- monoclinic Sr$_{2}$CaTi$_{3}$O$_{9}$ [Pm], Ti monovacancy, Wyckoff site 2c, atomic coordinates 0.5, 0.25, 0.01: r2SCAN with HSE06 band edges (remark: further charges may be stable) transition level above valence band (+2/0) 1.07 eV, transition level below conduction band (+2/0) 2.64 eV, transition level above valence band (0/-4) 1.36 eV, transition level below conduction band (0/-4) 2.34 eV
- baddeleyite-type HfO$_{2}$, Sc-for-Hf substitution complexed with an interstitial Li atom: hybrid DFT (HSE06) (remark: some electrons of Sc_Hf–Li_i(-1) may be the host's own) transition level above valence band (0/-1) 5.65 eV, transition level below conduction band (0/-1) 0.04 eV
- zinc-blende InSb [F-43m], In on Sb's site: r2SCAN+rVV10 with HSE06 band edges (remark: further charges may be stable) transition level above valence band (0/-1) 0.07 eV, transition level below conduction band (0/-1) 0.30 eV
- alpha-quartz SiO$_{2}$, B-for-Si substitution complexed with a Zr-for-Si substitution: DFT (r2SCAN) (remark: the host may rearrange around B_Si–Zr_Si(+1)) transition level above valence band (+1/0) -0.15 eV